{"formula": "MgTi₂O₂(PO₄)₂", "sg": "No. 14", "case": "T = 600 K", "xc": "r²SCAN", "heat-carrier mean free path (median) [nm]": 11, "median velocity of the phonons responsible for heat conduction [km/s]": 3.7, "τ_median of heat-conducting phonons [ps]": 2.6}
{"formula": "CoP₂O₆ (cobalt metaphosphate)", "sg": "No. 15", "case": "T = 600 K", "xc": "r²SCAN+U", "heat-carrier mean free path (median) [nm]": 3.2, "median velocity of the phonons responsible for heat conduction [km/s]": 3.2, "τ_median of heat-conducting phonons [ps]": 1.1}
{"formula": "CoCrSe₂", "sg": "No. 25", "case": "T = 600 K", "xc": "r²SCAN+rVV10", "heat-carrier mean free path (median) [nm]": 30, "median velocity of the phonons responsible for heat conduction [km/s]": 2.1, "τ_median of heat-conducting phonons [ps]": 13}
{"formula": "brownmillerite La₂Co₂O₅", "case": "T = 300 K", "xc": "r²SCAN+U", "heat-carrier mean free path (median) [nm]": 16, "median velocity of the phonons responsible for heat conduction [km/s]": 2.1, "τ_median of heat-conducting phonons [ps]": 7.3}